Simulation summary

At the PBEsol + Boltzmann transport with a constant relaxation time level, orthorhombic NbVP (Pnma) (r2SCAN structure, axes b < a < c) (remark: the same calculation in r2SCAN missed its lab check on Hall coefficients for a constant mean free path) shows an ordinary weak-field Hall coefficient at 295 K (negative if electron-like) (field along a) of -2.98 ×10⁻¹⁰ m³/C, an ordinary weak-field Hall coefficient at 295 K (negative if electron-like) (field along b) of -2.27 ×10⁻¹⁰ m³/C, an ordinary weak-field Hall coefficient at 295 K (negative if electron-like) (field along c) of -1.99 ×10⁻¹⁰ m³/C and an ordinary weak-field Hall coefficient at 295 K (negative if electron-like) (averaged over directions) of -2.41 ×10⁻¹⁰ m³/C.

At the r²SCAN + Boltzmann transport with electron-phonon scattering level, D0a NbNi3 (axes a < c < b) (remark: this method missed its lab check on Hall coefficients for a constant mean free path; so anisotropic that a polycrystal's value can lie far from the mean) shows an ordinary weak-field Hall coefficient at 295 K (negative if electron-like) (field along a) of 7.50 ×10⁻¹⁰ m³/C, an ordinary weak-field Hall coefficient at 295 K (negative if electron-like) (field along b) of 5.61 ×10⁻¹⁰ m³/C, an ordinary weak-field Hall coefficient at 295 K (negative if electron-like) (field along c) of 2.92 ×10⁻¹⁰ m³/C, an ordinary weak-field Hall coefficient at 295 K (negative if electron-like) (averaged over directions) of 5.35 ×10⁻¹⁰ m³/C and a phonon-limited Hall mobility at 295 K (from the means over directions) of 22 cm²/(V s).

At the LAK + Boltzmann transport with a constant mean free path level, hexagonal LuCd2 (P6/mmm) (r2SCAN structure) (remark: the same calculation in r2SCAN missed its lab check; the lattice has imaginary phonons at 295 K in one or more functionals; the mean Hall coefficient's sign depends on the scattering that is assumed) shows an ordinary weak-field Hall coefficient at 295 K (negative if electron-like) (field along a) of -1.55 ×10⁻¹⁰ m³/C, an ordinary weak-field Hall coefficient at 295 K (negative if electron-like) (field along c) of 2.33 ×10⁻¹⁰ m³/C and an ordinary weak-field Hall coefficient at 295 K (negative if electron-like) (averaged over directions) of -0.257 ×10⁻¹⁰ m³/C.

At the PBEsol + Boltzmann transport with a constant mean free path level, tetragonal Ta2Se8I (I422) (r2SCAN structure) (remark: the same calculation in r2SCAN missed its lab check; without dispersion, so weakly bound layers or chains may lie too far apart; the mean Hall coefficient's sign depends on the scattering that is assumed; may not be converged; so anisotropic that a polycrystal's value can lie far from the mean; numerically unsure, as it hardly conducts in one direction) shows an ordinary weak-field Hall coefficient at 295 K (negative if electron-like) (field along a) of 184 ×10⁻¹⁰ m³/C, an ordinary weak-field Hall coefficient at 295 K (negative if electron-like) (field along c) of 571 ×10⁻¹⁰ m³/C and an ordinary weak-field Hall coefficient at 295 K (negative if electron-like) (averaged over directions) of 313 ×10⁻¹⁰ m³/C.

At the PBEsol + Boltzmann transport with a constant relaxation time level, hexagonal Y5Ge3 (P63/mcm) (r2SCAN structure) (remark: the same calculation in r2SCAN missed its lab check on Hall coefficients for a constant mean free path) shows an ordinary weak-field Hall coefficient at 295 K (negative if electron-like) (field along a) of -21.2 ×10⁻¹⁰ m³/C, an ordinary weak-field Hall coefficient at 295 K (negative if electron-like) (field along c) of -29.1 ×10⁻¹⁰ m³/C and an ordinary weak-field Hall coefficient at 295 K (negative if electron-like) (averaged over directions) of -23.8 ×10⁻¹⁰ m³/C.

According to r²SCAN + Boltzmann transport with electron-phonon scattering, tetragonal Hf2Cd (I4/mmm) (remark: this method missed its lab check on Hall coefficients for a constant mean free path) has an ordinary weak-field Hall coefficient at 295 K (negative if electron-like) (field along a) of 18.6 ×10⁻¹⁰ m³/C, an ordinary weak-field Hall coefficient at 295 K (negative if electron-like) (field along c) of 2.41 ×10⁻¹⁰ m³/C, an ordinary weak-field Hall coefficient at 295 K (negative if electron-like) (averaged over directions) of 13.2 ×10⁻¹⁰ m³/C and a phonon-limited Hall mobility at 295 K (from the means over directions) of 37 cm²/(V s).

At the PBEsol + Boltzmann transport with a constant relaxation time level, hexagonal Ta6Ga5 (P63/mmc) (r2SCAN structure) (remark: the same calculation in r2SCAN missed its lab check on Hall coefficients for a constant mean free path) shows an ordinary weak-field Hall coefficient at 295 K (negative if electron-like) (field along a) of 10.3 ×10⁻¹⁰ m³/C, an ordinary weak-field Hall coefficient at 295 K (negative if electron-like) (field along c) of 8.21 ×10⁻¹⁰ m³/C and an ordinary weak-field Hall coefficient at 295 K (negative if electron-like) (averaged over directions) of 9.60 ×10⁻¹⁰ m³/C.

At the r²SCAN + Boltzmann transport with a constant relaxation time level, orthorhombic TaReSi (Ima2) (r2SCAN structure, axes c < a < b) (remark: this method missed its lab check on Hall coefficients for a constant mean free path) shows an ordinary weak-field Hall coefficient at 295 K (negative if electron-like) (field along a) of 11.8 ×10⁻¹⁰ m³/C, an ordinary weak-field Hall coefficient at 295 K (negative if electron-like) (field along b) of -14.9 ×10⁻¹⁰ m³/C, an ordinary weak-field Hall coefficient at 295 K (negative if electron-like) (field along c) of 3.55 ×10⁻¹⁰ m³/C and an ordinary weak-field Hall coefficient at 295 K (negative if electron-like) (averaged over directions) of 0.161 ×10⁻¹⁰ m³/C.

At the PBEsol + Boltzmann transport with a constant mean free path level, hexagonal CaCu5 (P6/mmm) (r2SCAN structure) (remark: the same calculation in r2SCAN missed its lab check) shows an ordinary weak-field Hall coefficient at 295 K (negative if electron-like) (field along a) of -0.739 ×10⁻¹⁰ m³/C, an ordinary weak-field Hall coefficient at 295 K (negative if electron-like) (field along c) of -2.39 ×10⁻¹⁰ m³/C and an ordinary weak-field Hall coefficient at 295 K (negative if electron-like) (averaged over directions) of -1.29 ×10⁻¹⁰ m³/C.

According to r²SCAN + Boltzmann transport with a constant relaxation time, BaCu (P63/mmc) (r2SCAN structure) (remark: this method missed its lab check on Hall coefficients for a constant mean free path; without dispersion, so weakly bound layers or chains may lie too far apart; a component's sign depends on the scattering that is assumed) has an ordinary weak-field Hall coefficient at 295 K (negative if electron-like) (field along a) of 0.391 ×10⁻¹⁰ m³/C, an ordinary weak-field Hall coefficient at 295 K (negative if electron-like) (field along c) of -1.49 ×10⁻¹⁰ m³/C and an ordinary weak-field Hall coefficient at 295 K (negative if electron-like) (averaged over directions) of -0.235 ×10⁻¹⁰ m³/C.

At the r²SCAN + Boltzmann transport with a constant relaxation time level, B2 ScCu (r2SCAN structure) (remark: this method missed its lab check on Hall coefficients for a constant mean free path) shows an ordinary weak-field Hall coefficient at 295 K (negative if electron-like) of 0.293 ×10⁻¹⁰ m³/C.

At the LAK + Boltzmann transport with a constant mean free path level, orthorhombic W2NiB2 (Immm) (r2SCAN structure, axes a < b < c) (remark: the same calculation in r2SCAN missed its lab check) shows an ordinary weak-field Hall coefficient at 295 K (negative if electron-like) (field along a) of 6.91 ×10⁻¹⁰ m³/C, an ordinary weak-field Hall coefficient at 295 K (negative if electron-like) (field along b) of -4.96 ×10⁻¹⁰ m³/C, an ordinary weak-field Hall coefficient at 295 K (negative if electron-like) (field along c) of 4.80 ×10⁻¹⁰ m³/C and an ordinary weak-field Hall coefficient at 295 K (negative if electron-like) (averaged over directions) of 2.25 ×10⁻¹⁰ m³/C.

According to PBEsol + Boltzmann transport with a constant mean free path, hexagonal SnNb3S6 (P63/mcm) (r2SCAN structure) (remark: the same calculation in r2SCAN missed its lab check; so anisotropic that a polycrystal's value can lie far from the mean) has an ordinary weak-field Hall coefficient at 295 K (negative if electron-like) (field along a) of 14.7 ×10⁻¹⁰ m³/C, an ordinary weak-field Hall coefficient at 295 K (negative if electron-like) (field along c) of 15.5 ×10⁻¹⁰ m³/C and an ordinary weak-field Hall coefficient at 295 K (negative if electron-like) (averaged over directions) of 14.9 ×10⁻¹⁰ m³/C.

At the PBEsol + Boltzmann transport with a constant mean free path level, nickelphosphide (trinickel phosphide) (r2SCAN structure) (remark: the same calculation in r2SCAN missed its lab check; so anisotropic that a polycrystal's value can lie far from the mean) shows an ordinary weak-field Hall coefficient at 295 K (negative if electron-like) (field along a) of -0.997 ×10⁻¹⁰ m³/C, an ordinary weak-field Hall coefficient at 295 K (negative if electron-like) (field along c) of 5.93 ×10⁻¹⁰ m³/C and an ordinary weak-field Hall coefficient at 295 K (negative if electron-like) (averaged over directions) of 1.31 ×10⁻¹⁰ m³/C.

At the r²SCAN + Boltzmann transport with a constant mean free path level, C15 LaNi2 (Fd-3m) (r2SCAN structure) (remark: this method missed its lab check) shows an ordinary weak-field Hall coefficient at 295 K (negative if electron-like) of 2.78 ×10⁻¹⁰ m³/C.

At the HSE06 + Boltzmann transport with a constant mean free path level, Pt5HgP (P4/mmm) (r2SCAN structure) (remark: the same calculation in r2SCAN missed its lab check; a component's sign depends on the scattering that is assumed) shows an ordinary weak-field Hall coefficient at 295 K (negative if electron-like) (field along a) of 3.32 ×10⁻¹⁰ m³/C, an ordinary weak-field Hall coefficient at 295 K (negative if electron-like) (field along c) of 2.74 ×10⁻¹⁰ m³/C and an ordinary weak-field Hall coefficient at 295 K (negative if electron-like) (averaged over directions) of 3.13 ×10⁻¹⁰ m³/C.

At the PBEsol + Boltzmann transport with a constant mean free path level, cubic PtSbSe (P213) (r2SCAN structure) (remark: the same calculation in r2SCAN missed its lab check; the mean Hall coefficient's sign depends on the scattering that is assumed) shows an ordinary weak-field Hall coefficient at 295 K (negative if electron-like) of 1.69 ×10⁻¹⁰ m³/C.

According to PBEsol + Boltzmann transport with a constant mean free path, orthorhombic CaSn (Cmcm) (r2SCAN structure, axes c < a < b) (remark: the same calculation in r2SCAN missed its lab check; a component's sign depends on the scattering that is assumed) has an ordinary weak-field Hall coefficient at 295 K (negative if electron-like) (field along a) of -17.4 ×10⁻¹⁰ m³/C, an ordinary weak-field Hall coefficient at 295 K (negative if electron-like) (field along b) of -1.02 ×10⁻¹⁰ m³/C, an ordinary weak-field Hall coefficient at 295 K (negative if electron-like) (field along c) of -0.992 ×10⁻¹⁰ m³/C and an ordinary weak-field Hall coefficient at 295 K (negative if electron-like) (averaged over directions) of -6.47 ×10⁻¹⁰ m³/C.

According to LAK + Boltzmann transport with a constant mean free path, NiAs-type nickel bismuthide (P63/mmc) (r2SCAN structure) (remark: the same calculation in r2SCAN missed its lab check) has an ordinary weak-field Hall coefficient at 295 K (negative if electron-like) (field along a) of -0.465 ×10⁻¹⁰ m³/C, an ordinary weak-field Hall coefficient at 295 K (negative if electron-like) (field along c) of -1.54 ×10⁻¹⁰ m³/C and an ordinary weak-field Hall coefficient at 295 K (negative if electron-like) (averaged over directions) of -0.824 ×10⁻¹⁰ m³/C.

At the r²SCAN + spin-orbit coupling + Boltzmann transport with a constant mean free path level, orthorhombic YCoSi2 (Cmcm) (r2SCAN structure, axes c < a < b) (remark: the same calculation in r2SCAN missed its lab check; so anisotropic that a polycrystal's value can lie far from the mean) shows an ordinary weak-field Hall coefficient at 295 K (negative if electron-like) (field along a) of 2.55 ×10⁻¹⁰ m³/C, an ordinary weak-field Hall coefficient at 295 K (negative if electron-like) (field along b) of 0.659 ×10⁻¹⁰ m³/C, an ordinary weak-field Hall coefficient at 295 K (negative if electron-like) (field along c) of 1.82 ×10⁻¹⁰ m³/C and an ordinary weak-field Hall coefficient at 295 K (negative if electron-like) (averaged over directions) of 1.68 ×10⁻¹⁰ m³/C.

At the RPBE + Boltzmann transport with electron-phonon scattering level, Cu3Au-type TiIr3 (remark: the same calculation in r2SCAN missed its lab check on Hall coefficients for a constant mean free path) shows an ordinary weak-field Hall coefficient at 295 K (negative if electron-like) of 3.25 ×10⁻¹⁰ m³/C and a phonon-limited Hall mobility at 295 K of 24 cm²/(V s).

According to PBEsol + Boltzmann transport with a constant mean free path, orthorhombic La3Pd4Si4 (Immm) (r2SCAN structure, axes a < b < c) (remark: the same calculation in r2SCAN missed its lab check; so anisotropic that a polycrystal's value can lie far from the mean) has an ordinary weak-field Hall coefficient at 295 K (negative if electron-like) (field along a) of 2.66 ×10⁻¹⁰ m³/C, an ordinary weak-field Hall coefficient at 295 K (negative if electron-like) (field along b) of 1.42 ×10⁻¹⁰ m³/C, an ordinary weak-field Hall coefficient at 295 K (negative if electron-like) (field along c) of -0.475 ×10⁻¹⁰ m³/C and an ordinary weak-field Hall coefficient at 295 K (negative if electron-like) (averaged over directions) of 1.20 ×10⁻¹⁰ m³/C.

At the r²SCAN + Boltzmann transport with electron-phonon scattering level, L21 Ni2ScAl (remark: this method missed its lab check on Hall coefficients for a constant mean free path) shows an ordinary weak-field Hall coefficient at 295 K (negative if electron-like) of 1.74 ×10⁻¹⁰ m³/C and a phonon-limited Hall mobility at 295 K of 13 cm²/(V s).

At the LAK + Boltzmann transport with a constant relaxation time level, orthorhombic LaNi2Al3 (Cmcm) (r2SCAN structure, axes c < b < a) (remark: the same calculation in r2SCAN missed its lab check on Hall coefficients for a constant mean free path; the mean Hall coefficient's sign depends on the scattering that is assumed) shows an ordinary weak-field Hall coefficient at 295 K (negative if electron-like) (field along a) of 5.24 ×10⁻¹⁰ m³/C, an ordinary weak-field Hall coefficient at 295 K (negative if electron-like) (field along b) of 3.42 ×10⁻¹⁰ m³/C, an ordinary weak-field Hall coefficient at 295 K (negative if electron-like) (field along c) of -5.47 ×10⁻¹⁰ m³/C and an ordinary weak-field Hall coefficient at 295 K (negative if electron-like) (averaged over directions) of 1.06 ×10⁻¹⁰ m³/C.